Simulation summary

formula; case; method; remark; atoms-in-molecules (AIM) charge on Cu in the ground state [e]; Q_Bader of Cu (final state, incl. core-hole charge) [e]
bare Cu2O(111); "surface Cu atom (bonded to 2 O; 0.6 Å below the adsorbate-free surface's top heavy atom) beside reacted 1,3-dimethylimidazol-2-ylidene (turned into C5H8N2O (with O from the slab, with no bond to the surface)), coverage 0.81 per nm²"; r²SCAN on r²SCAN+rVV10 geometries; "another termination may be more stable; the surface is metastable, as it has a lower form; includes a rearrangement of the slab; other products may be lower"; 0.58; 1.12
bare Cu(110); "surface Cu atom (bonded to H and 7 Cu; 0.1 Å above the adsorbate-free surface's top heavy atom; one of 2 alike) beside the adsorbed product of the step NH3 → NH2* + H* (NH3 dissociates at a bond to H), coverage 0.93 per nm²"; r²SCAN on r²SCAN+rVV10 geometries; the product may have lower forms; 0.11; 0.58